{"compound": "α-cristobalite SiO2(101) (Si-H coverage 4.9 nm⁻²)", "system": "bis(cyclopentadienyl)ruthenium adsorbed, slab cell with a surface area of 1.63 nm²", "method": "optB88-vdW//r2SCAN+rVV10", "remark": "not checked against measurements", "molecular adsorption energy, E(surface + molecule) − E(surface) − E(molecule) [eV]": -0.60}
{"compound": "bare TiN(100)", "system": "reaction CoCp2 → C10H9Co* + H* (by C-H scission, with the H going to the surface's N; CoCp2 = bis(cyclopentadienyl)cobalt), 1.16 nm² cell, gas at 10 Pa", "method": "transition-state theory on rev-vdW-DF2//r2SCAN+rVV10", "remark": "this method missed its lab check on sticking probabilities; with estimated vibrations", "log k (base 10, k in s⁻¹) for the surface reaction from the adsorbed state at 250 °C": 2.1}